Calculated properties

hydrogen interstitial (H_i) in a-In-W-Zn-O with In:W:Zn = 3:1:2, -1 charge state, H coordinated by three In (1.84, 2.04, 2.21 Å) and 2.32 Å from the closest O by DFT (r2SCAN) (remark: a learned potential made the glass; this method's wavenumbers just missed their lab check) -> maximum harmonic vibrational wavenumber of H 1527 1/cm, QTAIM charge of H -0.46 e
hydrogen interstitial (H_i) in a-In-Ga-Mg-O with In:Ga:Mg = 1:1:1, defect charge -1, H bridging two In at 1.91 and 1.95 Å, H to nearest O 2.66 Å by DFT (r2SCAN) (remark: a learned potential made the glass; this method's wavenumbers just missed their lab check) -> maximum harmonic vibrational wavenumber of H 1473 1/cm, QTAIM charge of H -0.49 e
interstitial H in amorphous In-Al-Zn oxide (In:Al:Zn = 3:1:2), charge -1, with H bonded to In at 1.82 Å, In at 1.90 Å, and 2.31 Å from the nearest O by DFT (r2SCAN) (remark: a learned potential made the glass; this method's wavenumbers just missed their lab check) -> maximum harmonic vibrational wavenumber of H 1806 1/cm, QTAIM charge of H -0.46 e
H interstitial in amorphous In-Nb-O (In:Nb = 5:1), defect charge -1, H bridging two In at 1.74 and 2.03 Å, H to nearest O 2.53 Å by DFT (r2SCAN) (remark: a learned potential made the glass; this method's wavenumbers just missed their lab check) -> maximum harmonic vibrational wavenumber of H 1751 1/cm, QTAIM charge of H -0.40 e
an O vacancy holding one H in amorphous In-Ga-Sn-Zn oxide (In:Ga:Sn:Zn = 2:1:1:2), charge -1, with H bonded to Ga at 1.65 Å, In at 1.96 Å, and 2.39 Å from the nearest O by DFT (r2SCAN) (remark: a learned potential made the glass; this method's wavenumbers just missed their lab check) -> maximum harmonic vibrational wavenumber of H 1618 1/cm, QTAIM charge of H -0.47 e
one H atom captured in an O vacancy in a-InGaSnO_x (In:Ga:Sn = 4:1:1), q = +1, H–In = 1.73 Å, H–Sn = 2.26 Å, nearest O at 2.27 Å from H by DFT (r2SCAN) (remark: a learned potential made the glass; this method's wavenumbers just missed their lab check) -> maximum harmonic vibrational wavenumber of H 1800 1/cm, QTAIM charge of H -0.39 e
H interstitial in amorphous In-La-O (In:La = 5:1), -1 charge state, H coordinated by three In (1.84, 2.13, 2.34 Å) and 2.41 Å from the closest O by DFT (r2SCAN) (remark: a learned potential made the glass; this method's wavenumbers just missed their lab check) -> maximum harmonic vibrational wavenumber of H 1468 1/cm, QTAIM charge of H -0.47 e
substitutional H on an O site in amorphous indium tin oxide (In/Sn = 5/1), defect charge +1, H lying 2.49 Å from the closest O and bound to In at 1.93 and 2.12 Å and to Sn at 2.24 Å by DFT (r2SCAN) (remark: a learned potential made the glass; this method's wavenumbers just missed their lab check) -> maximum harmonic vibrational wavenumber of H 1329 1/cm, QTAIM charge of H -0.51 e
substitutional H on an O site in amorphous indium tungsten oxide (In/W = 5/1), q = -1, d(H–In) = 1.74 Å, d_min(H···O) = 2.53 Å by DFT (r2SCAN) (remark: a learned potential made the glass; this method's wavenumbers just missed their lab check) -> maximum harmonic vibrational wavenumber of H 1732 1/cm, QTAIM charge of H -0.39 e
hydrogen interstitial (H_i) in a-In-Mg-Zn-O with In:Mg:Zn = 3:1:2, defect charge -1, H bridging two Zn at 1.59 and 1.75 Å, H to nearest O 2.46 Å by DFT (r2SCAN) (remark: a learned potential made the glass; this method's wavenumbers just missed their lab check) -> maximum harmonic vibrational wavenumber of H 1765 1/cm, QTAIM charge of H -0.42 e